Calculated properties

Compound, Symmetry, Method, Remark, Magnetic moment per atom [μ_B/atom]
orthorhombic Fe2 Hf3 Si3, "Cmcm, #63", PBEsol, -, 0.0
orthorhombic B1 O3 Sc1, "Cmcm, #63", r2SCAN, -, 0.0
HfNb2C2, C2/c, r2SCAN, -, 0.0
tetragonal Cu2 I4 Mn1, "I-42m, #121", HSEsol, -, 0.0
orthorhombic Co1 Li1 Mn1 O4, "Imma, #74", r2SCAN, -, 0.0
rhombohedral Al2 Li3, "R-3m, #166", r2SCAN, -, 0.0
orthorhombic Fe1 Ge2 Mn3, "Ibam, #72", r2SCAN, -, 0.0
γ′-TiCo3, -, r2SCAN, -, 0.7
MgV2O5, Pmmn, r2SCAN+U, -, 0.0
Gd3TcO7, Amm2, r2SCAN, the magnetic order is undecided, 0.0
Li3Sc(BO3)2, P21/c, r2SCAN, -, 0.0
Ti3Mn2In, P4/mmm, r2SCAN, -, 0.0
Cr3SeI4Cl3, P3m1, r2SCAN+rVV10, -, 0.8
paraelectric SbSI, -, r2SCAN+rVV10, -, 0.0
cubic In1 N1, "F-43m, #216", r2SCAN+rVV10, -, 0.0
monoclinic Bi1 Mg1 O5 V1, "P21/c, #14", r2SCAN+U, -, 0.0
hexagonal Hf6 Ru1 Sb2, "P-62m, #189", r2SCAN, -, 0.0
Zn5TeSe4, R3m, r2SCAN+rVV10, -, 0.0
orthorhombic Al2 Ga2 Mn3, "Cmmm, #65", r2SCAN, -, 0.5
hexagonal Ga1 La1 Ni4, "P-6m2, #187", r2SCAN, -, 0.0
Sr2Cu(SeO3)2Cl2, P21/c, r2SCAN, -, 0.0
cubic Ca3 N1 Sb1, "Pm-3m, #221", r2SCAN+rVV10, -, 0.0
cubic Ni8 Pd1 S8, "Fm-3m, #225", r2SCAN, -, 0.0
trigonal C1 N2 Ti3, "P-3m1, #164", r2SCAN, -, 0.0
Hf3ZnO, Cmcm, r2SCAN, -, 0.0
tetragonal Au3 Rh1 Zr2, "P4mm, #99", r2SCAN, -, 0.0
Ba3Pd7C2, R-3m, r2SCAN, -, 0.0
cubic N1 O3 Ti4, "Pm-3m, #221", r2SCAN, -, 0.0
antiperovskite Yb3SnO, "Pm-3m, #221", r2SCAN+rVV10, -, 0.0
rhombohedral Cd1 In4 S1 Sb4, "R3m, #160", r2SCAN, -, 0.0
petedunnite (CaZnSi2O6), -, PBE0, -, 0.0
hexagonal B1 Nb2 S1, "P63/mmc, #194", r2SCAN, -, 0.0